Calculated properties

Task: estimate the r²SCAN+rVV10 result for monoclinic GaAgTe3 in C2/c, No. 15.
Answer: Bader volume averaged over Ag sites 22.0 Å3, Bader volume averaged over Ga sites 17.3 Å3 and Bader volume averaged over Te sites 34.4 Å3

Q: What does r2SCAN meta-GGA give for tetragonal Rb2ClF6 in I4/mmm, No. 139?
A: The formation energy from the elements is -1.7 eV per atom.

Task: estimate the r2SCAN meta-GGA result for monoclinic RuCdBa2O6 in C2/m, No. 12.
Answer: plasma energy ħω_p 1.10 eV, rms band velocity at the Fermi level 0.86 ×10⁵ m/s, ρ_0 × λ 40.0 ×10⁻¹⁶ Ω m², lowest free-carrier plasma energy 1.07 eV, ħω_p (max) 1.12 eV and ρλ product along the best axis 39.3 ×10⁻¹⁶ Ω m²

Q: What does r2SCAN meta-GGA give for tetragonal MgScY in P4/nmm, No. 129?
A: The ρλ product along the least favorable axis is 157 ×10⁻¹⁶ Ω m².

Task: estimate the r²SCAN+rVV10 shifted to the HSE06 gap result for monoclinic AgBS2 in C2/c, No. 15.
Answer: calculated absorption onset relative to the band gap 0.42 eV, optical absorption edge at 10 μm⁻¹ (direct transitions only) 3.45 eV, direct-transition absorption coefficient α(589 nm) 0.00 per μm and maximum theoretical PV efficiency for a 0.5-micrometer-thick absorber (direct absorption only) 5.5 %

Task: estimate the r2SCAN meta-GGA result for orthorhombic IrZr2Sc in Immm, No. 71.
Answer: B_0 105 GPa

Task: estimate the r2SCAN meta-GGA result for cubic In12PdSc4 in Im-3m, No. 229.
Answer: interband ε_2 at 0.5 eV 96, interband ε_2 at 0.75 eV 82, interband ε_2 at 1 eV 57, interband ε_2 at 1.25 eV 37, interband ε_2 at 1.5 eV 32 and interband ε_2 at 2 eV 27

Task: estimate the r2SCAN meta-GGA result for cubic FeNi2S4 in Fd-3m, No. 227.
Answer: Bader partial charge averaged over Ni sites 0.80 e, Bader partial charge averaged over Fe sites 1.10 e and Bader partial charge averaged over S sites -0.67 e

Task: estimate the r²SCAN + SOC result for BaMg2BiSb in P3m1.
Answer: r2SCAN gap with SOC 0.64 eV

Task: estimate the r²SCAN shifted to the HSE06 gap result for triclinic Na6AsF12 in P-1, No. 2.
Answer: calculated absorption onset relative to the band gap 0.00 eV, optical absorption edge at 10 μm⁻¹ (direct transitions only) 2.61 eV, direct-transition absorption coefficient α(589 nm) 0.00 per μm and maximum theoretical PV efficiency for a 0.5-micrometer-thick absorber (direct absorption only) 10.1 %

Task: estimate the r2SCAN meta-GGA result for orthorhombic Pb2LiSbS4 in Imma, No. 74.
Answer: formation energy from the elements -0.7 eV per atom

Task: estimate the r2SCAN meta-GGA result for trigonal CrPtPbO6 in P-31c, No. 163.
Answer: m*_DOS (electrons) 5.2 m0, effective density of states at the conduction band edge at 300 K 2.9e+20 cm^-3, spacing of the two lowest conduction bands in the spin channel of the CBM 0.00 eV, hole effective mass m_h* 4.6 m0, m_h* (DOS) 6.6 m0 and valence-band effective DOS at 300 K 4.3e+20 cm^-3

Q: What does r2SCAN meta-GGA give for ScMo5 in Cmmm?
A: The plasma energy ħω_p is 5.61 eV, the rms band velocity at the Fermi level is 6.19 ×10⁵ m/s, the ρ_0 × λ is 10.3 ×10⁻¹⁶ Ω m², the lowest free-carrier plasma energy is 4.73 eV, the ħω_p (max) is 6.10 eV and the ρλ product along the best axis is 9.11 ×10⁻¹⁶ Ω m².

Q: What does r2SCAN meta-GGA give for rhombohedral EuBN2 in R-3c, No. 167?
A: The ρλ product along the least favorable axis is 178 ×10⁻¹⁶ Ω m² and the spin polarisation of the current is 100 %.

Task: estimate the r2SCAN meta-GGA result for monoclinic GaZnZr2 in P21/m, No. 11.
Answer: dip position in the reflection spectrum 420 nm and dip reflectance 37 %

Task: estimate the HSE06 hybrid DFT result for trigonal Ni2CaRb3F9 in P-3m1, No. 164.
Answer: calculated E_g^dir 6.51 eV

Q: What does r2SCAN meta-GGA give for tetragonal AlFeIr2 in P4/mmm, No. 123?
A: The Bader volume averaged over Ir sites is 20.2 Å3, the Bader volume averaged over Fe sites is 9.1 Å3 and the Bader volume averaged over Al sites is 4.3 Å3.

Task: estimate the r²SCAN+U result for monoclinic Cr3Mn3O8 in C2/m, No. 12.
Answer: m*_DOS (electrons) 2.2 m0, effective density of states at the conduction band edge at 300 K 8.3e+19 cm^-3, spacing of the two lowest conduction bands in the spin channel of the CBM 1.42 eV, hole effective mass m_h* 9.2 m0, m_h* (DOS) 7.7 m0 and valence-band effective DOS at 300 K 5.4e+20 cm^-3

Task: estimate the r²SCAN+rVV10 result for monoclinic GaYF6 in C2/m, No. 12.
Answer: m_h* (DOS) 6.2 m0, valence-band effective DOS at 300 K 3.9e+20 cm^-3 and energy separation between the two highest valence bands 0.03 eV

Task: estimate the r²SCAN+rVV10 result for rhombohedral TiIn3Y3Te8 in R-3m, No. 166.
Answer: g(E_F) 0.13 per eV per atom

Q: What does r²SCAN shifted to the HSE06 gap give for triclinic CaGe2O5?
A: The static refractive index n(0) is 1.82, the optical permittivity ε_opt is 3.33, the refractive index at a wavelength of 589 nm is 1.85, the long-wavelength birefringence is 0.043, the birefringence Δn at 589 nm is 0.045 and the constringence is 50.

Task: estimate the r²SCAN+rVV10 result for triclinic C13H17NO2Se in P-1, No. 2.
Answer: hole mass m_h at 14° off the b-axis 6.1 m0, effective mass of holes in a direction inclined at 15° to [101] 12 m0 and effective mass of holes in a direction inclined at 4° to [10−1] 44 m0

Task: estimate the r2SCAN meta-GGA result for monoclinic AlFe4Ge in C2/m, No. 12.
Answer: C46 -4.9 GPa

Q: What does r2SCAN meta-GGA give for monoclinic NpAgSr2O6 in C2/m, No. 12?
A: The energy separation to the next valence band of the same spin is 0.38 eV.